Computed values

With r2SCAN, we obtain for the Ta atom at a Σ9 [11̄0] asymmetric tilt boundary with (111)/(1̄1̄5) boundary planes in fcc Cu (one solute atom per 1.00 nm²) (remark: not checked against measurements) a surface binding energy of the solute relative to a substitutional site in bulk Cu, negative for binding, at the most stable site on either fracture surface of -0.22 eV.
Calculations on Bi at the Cu(111)/N-terminated wurtzite AlN(0001̄) coincidence interface (one solute atom per 0.72 nm², matched at 13:9 surface cells, rotated by 13.9°, AlN strained by -2.2% and -2.2%) with r2SCAN (remark: not checked against measurements; an idealized interface, with no sites tried inside the AlN; the cell's two interfaces act on each other across the thin layer; may depend strongly on the coverage; the fracture surfaces are metastable; the conductor would break within itself first; includes a transfer of charge that parted faces wouldn't have) yield an E_seg,FS (solute, bulk Cu substitutional site to AlN fracture surface, negative if bound) of -5.22 eV.
With r2SCAN, we obtain for Se at the Cu(111)/Ru(0001) coincidence interface (one solute atom per 0.72 nm², matched at 13:12 surface cells, rotated by 16.1°, Ru strained by -2.7% and -2.7%) (remark: not checked against measurements; an idealized interface, with no sites tried inside the Ru; the conductor would break within itself first) a ΔE_seg^s, bulk Cu substitutional site → Cu fracture surface (negative if segregation is favored) of -2.35 eV.
Calculations on Ag at the Cu(111)/α-Al₂O₃(0001) coincidence interface with O-terminated α-Al₂O₃ (one solute atom per 0.72 nm², matched at 13:4 surface cells, rotated by 13.9°, Al2O3 strained by -4.2% and -4.2%) with r2SCAN (remark: not checked against measurements; an idealized interface, with no sites tried inside the Al2O3; the host has moments that may be an artifact; the conductor would break within itself first; the fracture surfaces are metastable; the bare oxygen-rich face may have a lower form) yield a ΔE_seg^s, bulk Cu substitutional site → Cu fracture surface (negative if segregation is favored) of -1.01 eV.
With r2SCAN, we obtain for interfacial Ge in the coincidence cell of Cu(111) on Ta-terminated trigonal Ta₂N(0001) (one solute atom per 0.72 nm², matched at 13:9 surface cells, rotated by 13.9°, Ta2N strained by -1.2% and -1.2%) (remark: not checked against measurements; an idealized interface, with no sites tried inside the Ta2N; the conductor would break within itself first) a ΔE_seg^s, bulk Cu substitutional site → Cu fracture surface (negative if segregation is favored) of -0.82 eV.
Calculations on As at the Cu(111)/TiN(111) coincidence interface with N-terminated TiN (one solute atom per 0.66 nm², matched at 4:3 surface cells, rotated by 30°, TiN strained by -2.4% and -2.4%) with r2SCAN (remark: not checked against measurements; an idealized interface, with no sites tried inside the TiN) yield an E_seg,FS (solute, bulk Cu substitutional site to TiN fracture surface, negative if bound) of -1.47 eV.
Calculations on interfacial Pd at coincident Cu(111)/3C-SiC(1̄1̄1̄) (C-terminated) (one solute atom per 0.72 nm², matched at 13:9 surface cells, rotated by 13.9°, SiC strained by -1.4% and -1.4%) with r2SCAN (remark: not checked against measurements; an idealized interface, with no sites tried inside the SiC; includes a transfer of charge that parted faces wouldn't have) yield an E_seg,FS (solute, bulk Cu substitutional site to SiC fracture surface, negative if bound) of 0.90 eV.